Computed values

| crystal | space group | system | functional | result |
|---|---|---|---|---|
| Bi₂SO₅ | P1, triclinic | 7.5 GPa | rMS-RPBEl | effective mass of electrons 0.56 m_e |
| AlCu₁₁ intermetallic | C2/m, monoclinic | - | r²SCAN+rVV10 | mean density of states in a window of roughly ±0.4 eV centred on EF 0.285 states/eV per atom |
| delafossite CuAlO2 | R-3m | -1% uniaxial strain along [0001] | r2SCAN | effective mass of electrons 0.74 m_e |
| UPtSn intermetallic | P6̄2m, hexagonal | - | HSE06 | theoretical band gap 0.00 eV |
| BaCoSeSO₈ | Cm, monoclinic | ferromagnetic alignment | vdW-DF-cx+U | net spin moment 0.25 μB per atom |
| gallium aluminum phosphide (Ga₄AlP₅) | I4̄m2, tetragonal | 3 GPa | PBEsol | mean atomic volume 19.5 Å³/atom |
| titanium molybdenum germanide (TiMoGe) | Pnma, orthorhombic | 2.5 GPa | PBEsol | mean atomic volume 15.3 Å³/atom |
| niobium platinum sulfide (Nb₃PtS₈) | P3̄m1, trigonal | - | LDA | mean density of states in a window of roughly ±0.4 eV centred on EF 0.442 states/eV per atom |